[r2SCAN+rVV10] Zr6N (No. 162), (10-10) face: work function = 3.17 eV
[r2SCAN] trinickel silicide (No. 82), (110) face, without spin polarization: work function = 4.98 eV
[r2SCAN] Ca13Au7 (No. 148), (11-20) face: work function = 2.75 eV
[r2SCAN] Y8CN3 (No. 166), (0001) face: work function = 3.84 eV
[r2SCAN+rVV10] BaSn2 (P-3m1), (0001) surface: work function = 1.70 eV
[r2SCAN] Ta5N6 (No. 193), (0001) face: work function = 3.80 eV
[r2SCAN] HfNiBi (No. 51), (001) face, without spin polarization: work function = 4.18 eV
[r2SCAN+rVV10] Y2SiP (No. 63), (101) face: work function = 3.56 eV
[r2SCAN] Sr2NiGe3 (No. 191), (10-11) face, without spin polarization: work function = 2.76 eV
[r2SCAN] HfZrSb (No. 62), (210) face: work function = 3.98 eV
[r2SCAN] Rh2AuSn4 (No. 166), (10-11) face: work function = 4.43 eV
[r2SCAN+rVV10] TiSeCl (No. 11), (001) face: work function = 5.41 eV
[r2SCAN] Ti2TaC3 (No. 62), (203) face: work function = 3.87 eV
[PBEsol] La3Sn4 (No. 63), (010) face: work function = 3.25 eV
[r2SCAN+rVV10] Ca2In (No. 62), (010) face: work function = 3.27 eV
[r2SCAN] LuNiRu (No. 74), (013) face, without spin polarization: work function = 4.02 eV
[r2SCAN] Y2NiAl4Ge2 (No. 139), (001) face, without spin polarization: work function = 2.74 eV
[r2SCAN] Zr5N2 (No. 15), (71-1) face: work function = 3.18 eV
[r2SCAN] YUPd6 (No. 123), (112) face: work function = 4.04 eV
[r2SCAN] Mn4Fe3Al2 (No. 2), (011) face: work function = 4.23 eV
[r2SCAN] Dy2Co2In (No. 65), (061) face: work function = 3.56 eV
[r2SCAN] Y2AlS (No. 63), (101) face: work function = 3.32 eV
[r2SCAN] SrGa2Al2 (I4/mmm), (103) surface: work function = 3.91 eV
[r2SCAN] ScRuSi (P-62m), (10-10) surface: work function = 3.94 eV